r²SCAN gives an In atom (with a share of the trapped electrons; neighbours O at 2.06, 2.11 and 2.13 Å; nearest metal In at 2.86 Å; 5.0 Å from the defect) at interstitial H (charge -1; as a hydroxyl; nearest metals Zn at 2.4 Å, In at 2.6 Å, In at 3.0 Å, Ga at 3.2 Å and Ga at 3.2 Å) in InGaZnO4 (amorphous, low density, 5.24 g/cm³) (remark: such values missed their lab check, which had only other elements; a learned potential made the glass; metals trap two of the electrons, and in HSE06 such forms are almost never as stable as charge +1; includes a lasting rearrangement of the glass) a quadrupole coupling C_Q of ¹¹⁵In of 302 MHz and a field-gradient asymmetry η of 0.54.